DFT results

1. *NHN → *NH + *N over Ir(211): r²SCAN+rVV10//rev-vdW-DF2 (remark: not checked against measurements) reaction energy for separately adsorbed reactants and products -1.25 eV
2. clean Ta(110) surface, reaction MoOCl4 → MoOCl3* + Cl*, simulation cell cross-section 1.23 nm²: optB88-vdW//r²SCAN+rVV10 (remark: not checked against measurements; other bonds change too) E(adsorbed products) − E(separated reactants), with the surface annealed -8.57 eV
3. iodine loss from adsorbed SiHI (SiHI* → SiH* + I*) on the Si/Ti-terminated C54-TiSi2(131) slab with bulk axes a < b < c: RPBE//rev-vdW-DF2 (remark: not checked against measurements) reaction energy for separately adsorbed reactants and products -0.51 eV
4. reaction AlH(Me-amd)* → Al(Me-amd)* + H* on Al-terminated RuAl(100), Me-amd: N,N'-dimethylacetamidinate: RPBE//rev-vdW-DF2 (remark: this method puts whole depositions too far uphill) reaction energy for separately adsorbed reactants and products 0.51 eV
5. step in which adsorbed CH3OH and adsorbed Cl react to give adsorbed CH3O and adsorbed HCl on Co(0001): rev-vdW-DF2 (remark: not checked against measurements) reaction energy for separately adsorbed reactants and products 1.03 eV
6. bare TiN(100) slab, reaction Ru(PhEt)(Et-chd) → Ru(PhEt)* + Et-chd* (Ru(PhEt)(Et-chd) = (1-ethyl-1,4-cyclohexadiene)(ethylbenzene)ruthenium) at a full inhibitor layer of bis(dimethylamino)dimethylsilane (bound by SiMe2(NMe2)2 → SiC4H12N* + C2H6N*; 1.1 per nm²), simulation cell cross-section 1.78 nm²: r²SCAN+rVV10 (remark: not checked against measurements; a spectator ligand has slipped on or left its metal) final-state energy with products adsorbed, relative to reactants at infinite separation -0.48 eV
7. clean Ru(0001) surface, reaction [C2H2N3]H* + HfCp(NMe2)3 → [C2H2N3]Hf(C5H5)(NMe2)2* + HNMe2 (HfCp(NMe2)3 = (cyclopentadienyl)tris(dimethylamido)hafnium) at a full inhibitor layer of 1,2,4-triazole (bound by triazole → C2H3N3*; 3.8 per nm²), less one molecule per cell,, simulation cell cross-section 1.57 nm²: optB88-vdW//r²SCAN+rVV10 (remark: not checked against measurements) final-state energy with products adsorbed, relative to reactants at infinite separation -1.24 eV
8. *MoI3 → *MoI2 + *I over Mo(110): rev-vdW-DF2 (remark: this method puts whole depositions too far uphill; a bond is so stretched that an adsorbate may be little more than its pieces) reaction energy for separately adsorbed reactants and products -0.34 eV